First-principles data

compound, symmetry, theory, net magnetic moment μ [μB/atom]
Eu2(SO4)3, R-3c, r²SCAN, 0.71
La3AlGe2, Pnma, r²SCAN, 0.00
In2AmTe4, Cccm, r²SCAN+rVV10, 0.00
Yb2O2(CN2), P-3m1, r²SCAN, 0.29
Rb4La3CeSe8, R-3m, r²SCAN+rVV10, 0.06
Gd3BiO7, P-1, r²SCAN, 0.00
Cu3Sn(PO4)4, Pm, r²SCAN, 0.00
SrLaNiRuO6, Pc, r²SCAN+U, 0.00
Y2Fe2Ge2C, C2/m, r²SCAN, 0.00
Mn(SCN)2, C2/m, r²SCAN+rVV10, 0.00
Yb(NH2)2, I41/amd, r²SCAN, 0.02
Sc3Zr2Zn, P4/mmm, r²SCAN, 0.00
Y2Fe3Co, R-3m, r²SCAN, 1.14
Tl2BaMnCl6, P21/c, r²SCAN+U+rVV10, 0.50
RbTlAgF6, C2, r²SCAN, 0.11
Mg2Co12As7, P-6, r²SCAN, 0.37